r²SCAN+rVV10 predicts that a surface Hf atom (bonded to 6 O, and to O of the adsorbate; 3.0 Å below the adsorbate-free surface's top heavy atom) beside the adsorbed product of the step O-H* + MoO2Cl2 → O-MoO2Cl* + HCl on amorphous HfO$_2$ surface at a coverage of 6.7 OH per nm² (coverage 0.84 per nm²) (remark: one small patch, and a learned potential made the glass; the product may have lower forms) has a Hf-O bond length (min) of 2.05 angstrom, a maximum Hf–O bond length of 2.22 angstrom and a r(Hf_surf–O_ads) of 2.15 angstrom.
r²SCAN+rVV10 gives a Hf atom (in C6H20Hf2N3O3; bonded to 3 O, and to 2 O of the surface) of the adsorbed product of the step Hf-O-H* + Hf(NMe2)4 → Hf-O-Hf(NMe2)3* + HNMe2 (earlier: HfCl4 binds at O-H and loses Cl as HCl, then H2O replaces the grafted group's Cl with OH, releasing HCl (three times)) on α-cristobalite SiO2(101) with 4.9 single silanols per nm² (coverage 0.61 per nm²) (remark: the product may have lower forms) a Hf-O bond length (min) of 1.92 angstrom, a maximum Hf–O bond length of 2.03 angstrom, a shortest adsorbate–surface Hf–O distance of 1.96 angstrom, a d$_{max}$(Hf–O) to the surface of 2.29 angstrom and a perpendicular height above the outermost heavy atom of the adsorbate-free substrate of 1.2 angstrom.